Calculated properties

- NbIr3 (Pm-3m, #221), +1% uniaxial strain parallel to [110]: PET-MAD-S 1.6 (machine-learned potential) energy difference ΔE with respect to the unstrained lattice 2.306 meV/atom, uniaxial tensile stress (negative in compression) 4.837 GPa
- TiAgCu4 (F-43m, #216), under +1.5% shear between [001] and [110]: EAM (force field) energy difference ΔE with respect to the unstrained lattice 0.573 meV/atom, τ 0.882 GPa
- In7P6Sb (R3m), +4.5% shear strain between [1-100] and [11-20]: DFT-r2SCAN energy difference ΔE with respect to the unstrained lattice 5.575 meV/atom, τ 1.512 GPa
- TaP (tantalum phosphide) (I4_1md, #109), (001)-plane biaxial strain: +1.6%: DFT-r2SCAN energy difference ΔE with respect to the unstrained lattice 10.15 meV/atom, average in-plane normal stress (+ tensile, − compressive) 6.407 GPa
- CdZn2In2O6 (R3m, #160), (11-20)-plane biaxial strain: -1.5%: DFT-PBEsol energy difference ΔE with respect to the unstrained lattice 3.088 meV/atom, average in-plane normal stress (+ tensile, − compressive) -2.428 GPa
- beta-PbO (Pbcm), +0.5% biaxial strain in the (100) plane: DFT (LDA) energy difference ΔE with respect to the unstrained lattice 0.321 meV/atom, average in-plane normal stress (+ tensile, − compressive) 0.564 GPa
- SnB2TiS6 (R-3), +1% biaxial strain in the (0001) plane: PET-OMat-S (machine-learned potential) energy difference ΔE with respect to the unstrained lattice 1.287 meV/atom, average in-plane normal stress (+ tensile, − compressive) 1.038 GPa
- SiC (silicon carbide) (P3m1, #156), (11-20)-plane biaxial strain: -1.5%: DFT-PBEsol energy difference ΔE with respect to the unstrained lattice 8.195 meV/atom, average in-plane normal stress (+ tensile, − compressive) -8.622 GPa
- CdS (cadmium sulfide) (P4_2/mnm, #136), -2.4% uniaxial strain parallel to [110]: DFT-PBEsol energy difference ΔE with respect to the unstrained lattice 1.927 meV/atom, uniaxial tensile stress (negative in compression) -0.969 GPa
- Nb2VMn3 (P4/mmm, #123), (110)-plane biaxial strain: +2%: MACE-MPA-0 (machine-learned potential) energy difference ΔE with respect to the unstrained lattice 9.142 meV/atom, average in-plane normal stress (+ tensile, − compressive) 5.088 GPa
- La3In2Ga (P-3m1, #164), +0.75% uniaxial strain parallel to [11-20]: PET-OMAD-S (machine-learned potential) (remark: doubtful: this method may have relaxed the cell to another structure than the given one) energy difference ΔE with respect to the unstrained lattice -2.531 meV/atom, uniaxial tensile stress (negative in compression) -2.020 GPa
- CsTiO6Cl (P312, #149), (0001)-plane biaxial strain: +1.2%: DFT (LDA) energy difference ΔE with respect to the unstrained lattice 2.961 meV/atom, average in-plane normal stress (+ tensile, − compressive) 2.977 GPa
- HgBe3S3Se (R3m, #160), -2% uniaxial strain parallel to [11-20]: vdW-DF2 energy difference ΔE with respect to the unstrained lattice 2.210 meV/atom, uniaxial tensile stress (negative in compression) -1.857 GPa
- ordered Mg0.5Zn0.25Cd0.25Se (Cm, #8), biaxially strained by +3% in the (010) plane, cell otherwise fixed: SOGGA energy difference ΔE with respect to the unstrained lattice 15.78 meV/atom, average in-plane normal stress (+ tensile, − compressive) 3.242 GPa
- YAlF6 (Fm-3m, #225), (001)-plane biaxial strain: +1.5%: DFT-r2SCAN energy difference ΔE with respect to the unstrained lattice 5.723 meV/atom, average in-plane normal stress (+ tensile, − compressive) 3.750 GPa
- ZrMnCoGe (F-43m, #216), (001)-plane biaxial strain: -1.5%: r2SCAN+rVV10 energy difference ΔE with respect to the unstrained lattice 7.458 meV/atom, average in-plane normal stress (+ tensile, − compressive) -6.037 GPa